- CuNi2Zr (100) surface (I4/mmm), film thickness 7.6 Å: HSE06 calculated electronic band gap 0.0 eV
- InPt2Np2 (P4/mbm): OFR2 calculated electronic band gap 0.0 eV
- Hf4Ni7PdSn4 (P-43m): HSE06 calculated electronic band gap 0.0 eV
- Ga2GeS (I-42d): HSE06 calculated electronic band gap 1.5 eV
- Al8Ni2PtAg3Ir2 (Amm2): SCAN+rVV10 calculated electronic band gap 0.0 eV
- Zr8N2O (010) surface (C2/m), film thickness 7.6 Å: HSE06 calculated electronic band gap 0.0 eV
- NiCoFeMn (100) surface (I-4m2), film thickness 5.2 Å: HSEsol calculated electronic band gap 0.0 eV
- Pd4W (001) surface (I4/m), film thickness 7.6 Å: HISS+SOC calculated electronic band gap 0.0 eV
- In8Ga4Sb9P3 (Fmm2): PBEsol calculated electronic band gap 0.0 eV
- In2AuNi (10-10) surface (P-3m1), film thickness 10.8 Å: HSE06 calculated electronic band gap 0.0 eV
- NbVO4 (010) surface (C2/c), film thickness 10.0 Å: r²SCAN+D3(BJ)-ATM calculated electronic band gap 0.5 eV
- NbRhAl2 (P4/mmm), (110) surface, 8.3 Å film: r²SCAN calculated electronic band gap 0.0 eV
- stannite SnHgCu2Se4: BEEF-vdW calculated electronic band gap 0.0 eV; vs measured: band gap = 0.17 eV (tetragonal)
- Rb4NiO4 (C2/m): HISS calculated electronic band gap 1.8 eV
- V4AuSiC2 (P-6m2): HSE06 calculated electronic band gap 0.0 eV
- Ag2Cu2In (R-3m), (10-11) surface, 10.0 Å film: HSE12s calculated electronic band gap 0.0 eV